Computed values

crystal & symmetry & case & theory & remark & result \\
\hline
Ag3 Zr2 & No. 139 & (110) facet, 9.5 Å thick film & HSE03 & - & density of states within about 0.2 eV of the Fermi level 0.639 states/eV per atom \\
Al1 Pd2 Y3 & No. 123 & (110) facet, 4.9 Å thick film & AM05 & - & density of states within about 0.2 eV of the Fermi level 0.633 states/eV per atom \\
Cu4 Y3 Zn2 & No. 12 & (110) facet, 15.5 Å thick film & hybrid DFT (HSE06) & - & density of states within about 0.2 eV of the Fermi level 0.632 states/eV per atom \\
Mo1 Ti4 & No. 11 & (010) facet, 8.7 Å thick film & rev-vdW-DF2 & - & density of states within about 0.2 eV of the Fermi level 1.485 states/eV per atom \\
VWPd4 & P4/mmm & (101) surface, 10.6 Å film & DFT (r2SCAN) & doubtful & density of states within about 0.2 eV of the Fermi level 0.745 states/eV per atom; spin polarisation near the Fermi level -1.07 %; largest spin moment on one atom 1.838 μB \\
Ca4Pd2Au & R-3m & - & DFT-PBEsol & - & density of states within about 0.2 eV of the Fermi level 0.446 states/eV per atom; shear modulus (Hill average) 20.11 GPa; Young's modulus (Hill average) 52.74 GPa; elastic constant C11 72.63 GPa; elastic constant C12 38.54 GPa; elastic constant C13 32.94 GPa \\
RbPdF6 & R-3m & (11-20) surface, 11.6 Å film & r2SCAN+rVV10 & - & density of states within about 0.2 eV of the Fermi level 1.390 states/eV per atom \\
Ga1 Mg4 Zn1 & No. 123 & - & r2SCAN+rVV10 & - & density of states within about 0.2 eV of the Fermi level 0.359 states/eV per atom \\